Q: What does r2SCAN give for the (112) surface of Li₂SrAg₂ (I4/mmm)?
A: The surface formation energy is 0.6 J m-2.